| compound | symmetry | system | method | remark | result |
|---|---|---|---|---|---|
| Zn4Te3Se | No. 215 | substitutional As on the Te site | the study of a defect in DD-RSH-CAM (in r2SCAN+rVV10's lattice) | - | acceptor charge transition level (CTL) of the defect above E_V in DD-RSH-CAM 0.35 eV; DD-RSH-CAM depth of the defect's deepest level from the nearer band edge 0.35 eV |
| AgGa2AsSe2 | No. 119 | As-on-Se antisite defect | the study of a defect in DD-RSH-CAM (in r2SCAN+rVV10's lattice) | - | acceptor charge transition level (CTL) of the defect above E_V in DD-RSH-CAM 0.88 eV; DD-RSH-CAM depth of the defect's deepest level from the nearer band edge 0.26 eV |
| Cs6BaBr8 | No. 148 | Br-site vacancy | the study of a defect in DD-RSH-CAM (on r2SCAN+rVV10's structures) | - | acceptor charge transition level (CTL) of the defect above E_V in DD-RSH-CAM 7.14 eV; DD-RSH-CAM depth of the defect's deepest level from the nearer band edge 1.35 eV; DD-RSH-CAM donor ionisation energy E_CBM − E_D of the anion vacancy 1.35 eV |
| zinc-blende GaSb | F-43m | Li on Ga's site | a hydrogen-like model (on r2SCAN+rVV10's band mass) | a hydrogen-like estimate | acceptor charge transition level (CTL) of the defect above E_V in DD-RSH-CAM 0.02 eV; DD-RSH-CAM depth of the defect's deepest level from the nearer band edge 0.06 eV |
| SnGe7Te8 | R3m | Sn vacancy | a hydrogen-like model (on r2SCAN+rVV10's band mass) | a hydrogen-like estimate | acceptor charge transition level (CTL) of the defect above E_V in DD-RSH-CAM 0.00 eV; DD-RSH-CAM depth of the defect's deepest level from the nearer band edge 0.00 eV |
| CuAu-ordered InAlAs2 | - | substitutional Ag on the Al site | the study of a defect in DD-RSH-CAM (in r2SCAN+rVV10's lattice) | - | acceptor charge transition level (CTL) of the defect above E_V in DD-RSH-CAM 0.47 eV; DD-RSH-CAM depth of the defect's deepest level from the nearer band edge 0.78 eV |
| GaAl3O6 | No. 2 | O interstitial | the study of a defect in DD-RSH-CAM (on r2SCAN's structures) | - | acceptor charge transition level (CTL) of the defect above E_V in DD-RSH-CAM 4.20 eV; DD-RSH-CAM depth of the defect's deepest level from the nearer band edge 3.54 eV |
| S8O | No. 29 | H in an interstitial position | the study of a defect in DD-RSH-CAM (with r2SCAN+rVV10's lattice and size correction) | - | acceptor charge transition level (CTL) of the defect above E_V in DD-RSH-CAM 2.89 eV; DD-RSH-CAM depth of the defect's deepest level from the nearer band edge 2.22 eV; DD-RSH-CAM donor level of H_i below the conduction band minimum 2.23 eV; DD-RSH-CAM defect formation energy of the +1 hydrogen interstitial at the valence band edge (relative to gaseous H2) -0.86 eV |